r²SCAN-D4//ωB97X-D3(BJ) run on gas-phase electron-impact dissociative ionization e + RuO2I2 → RuO2I⁺ + I + 2e (remark: not checked against measurements; includes a large, rough spin-orbit shift; a ground state's spin is unsure) finished: 0 K thermochemical threshold energy = 11.26 eV
PBE0-D3(BJ)//ωB97X-D3(BJ) run on gas-phase dissociative ionization e⁻ + CH2tBu → Me2C=CH2⁺ + CH3 + 2 e⁻, parent molecule: neopentyl radical (remark: not checked against measurements) finished: 0 K thermochemical threshold energy = 9.76 eV
CCSD(T)//ωB97X-D3(BJ) run on reaction IrOBr2(g) + e⁻ → IrBr2(g) + O⁻(g) (remark: not checked against measurements; some of this molecule's thresholds have a large triples correction) finished: 0 K thermochemical threshold energy = 2.96 eV
r²SCAN-D4//ωB97X-D3(BJ) run on gas-phase dissociative ionization e⁻ + CuCl(thf) → CuCl + THF⁺ + 2 e⁻, thf: tetrahydrofuran (remark: not checked against measurements) finished: 0 K thermochemical threshold energy = 10.52 eV
PBE0-D3(BJ)//ωB97X-D3(BJ) run on the gas-phase dissociative electron attachment e⁻ + InMe2(NEt2) → InMe2 + NEt2⁻ (remark: not checked against measurements) finished: 0 K thermochemical threshold energy = 1.92 eV
r²SCAN-D4//ωB97X-D3(BJ) run on gas-phase ion-pair formation e⁻ + NiH(acac) → NiH⁺ + acac⁻ + e⁻, acac: acetylacetonato (remark: not checked against measurements) finished: 0 K thermochemical threshold energy = 9.68 eV
r²SCAN-D4//ωB97X-D3(BJ) run on reaction ZrH3(SH)(g) + e⁻ → ZrH2(SH)⁺(g) + H⁻(g) + e⁻ (remark: not checked against measurements) finished: 0 K thermochemical threshold energy = 9.46 eV
B2GP-PLYP-D3(BJ)//ωB97X-D3(BJ) run on gas-phase dissociative electron attachment e⁻ + ZnMe(OAc) → ZnMe + OAc⁻ (remark: not checked against measurements) finished: 0 K thermochemical threshold energy = 1.35 eV
PBE0-D3(BJ)//ωB97X-D3(BJ) run on reaction SO2Br2(g) + e⁻ → SOBr2(g) + O⁻(g) (remark: not checked against measurements) finished: 0 K thermochemical threshold energy = 2.56 eV
ωB97M-V//ωB97X-D3(BJ) run on the gas-phase ion-pair formation e⁻ + InHFCl → InHCl⁺ + F⁻ + e⁻ (remark: not checked against measurements) finished: 0 K thermochemical threshold energy = 8.82 eV
PBE0-D3(BJ)//ωB97X-D3(BJ) run on OAc⁻ formation from Pt(OAc)2 by gas-phase DEA with loss of neutral Pt(OAc) (remark: not checked against measurements) finished: 0 K thermochemical threshold energy = 1.65 eV
r²SCAN-D4//ωB97X-D3(BJ) run on the gas-phase ion-pair formation e⁻ + PH2(NCO) → PH(NCO)⁺ + H⁻ + e⁻ (remark: not checked against measurements) finished: 0 K thermochemical threshold energy = 11.13 eV
r²SCAN-D4//ωB97X-D3(BJ) run on gas-phase electron-impact dissociative ionization e + TeOF3 → TeF3⁺ + O + 2e (remark: not checked against measurements) finished: 0 K thermochemical threshold energy = 11.66 eV
ωB97M-V//ωB97X-D3(BJ) run on reaction WO(g) + e⁻ → W⁺(g) + O⁻(g) + e⁻ (remark: not checked against measurements; includes a large, rough spin-orbit shift; a ground state's spin is unsure) finished: 0 K thermochemical threshold energy = 13.42 eV
ωB97M-V//ωB97X-D3(BJ) run on WF3 + S⁺ + 2e⁻ channel in the electron ionization of gas-phase WSF3 (remark: not checked against measurements; a ground state's spin is unsure) finished: 0 K thermochemical threshold energy = 15.21 eV
B2GP-PLYP-D3(BJ)//ωB97X-D3(BJ) run on gas-phase ion-pair formation e⁻ + ZnEt(nPr) → Zn(nPr)⁺ + C2H5⁻ + e⁻ (remark: not checked against measurements) finished: 0 K thermochemical threshold energy = 9.88 eV
r²SCAN-D4//ωB97X-D3(BJ) run on the gas-phase dissociative ionization e⁻ + AlCl(OiPr) → AlCl⁺ + OiPr + 2 e⁻ (remark: not checked against measurements) finished: 0 K thermochemical threshold energy = 11.98 eV
ωB97M-V//ωB97X-D3(BJ) run on gas-phase reaction e + MnI → I⁺ + Mn + 2e (remark: not checked against measurements; includes a large, rough spin-orbit shift) finished: 0 K thermochemical threshold energy = 12.29 eV
r²SCAN-D4//ωB97X-D3(BJ) run on gas-phase ion-pair formation e⁻ + PhEt → CH2Ph⁺ + CH3⁻ + e⁻, parent molecule: ethylbenzene (remark: not checked against measurements) finished: 0 K thermochemical threshold energy = 10.37 eV
r²SCAN-D4//ωB97X-D3(BJ) run on gas-phase ion-pair formation e⁻ + GeH2(OMe)2 → GeH2(OMe)⁻ + OCH3⁺ (rearranged) + e⁻ (remark: not checked against measurements) finished: 0 K thermochemical threshold energy = 9.28 eV
B2GP-PLYP-D3(BJ)//ωB97X-D3(BJ) run on WCl3(OH) + Cl⁺ + 2e⁻ channel in the electron ionization of gas-phase WCl4(OH) (remark: not checked against measurements) finished: 0 K thermochemical threshold energy = 16.17 eV
ωB97M-V//ωB97X-D3(BJ) run on gas-phase dissociative electron attachment e⁻ + Si(CH2tBu)Cl3 → SiCl3⁻ + CH2tBu (remark: not checked against measurements) finished: 0 K thermochemical threshold energy = 0.92 eV
ωB97M-V//ωB97X-D3(BJ) run on gas-phase dissociative ionization e⁻ + AlH3(py) → AlH3⁺ + pyridine + 2 e⁻, py: pyridine (remark: not checked against measurements) finished: 0 K thermochemical threshold energy = 11.61 eV
r²SCAN-D4//ωB97X-D3(BJ) run on gas-phase dissociative ionization e⁻ + ZnEt(NMe2) → ZnEt⁺ + NMe2 + 2 e⁻ (remark: not checked against measurements) finished: 0 K thermochemical threshold energy = 9.78 eV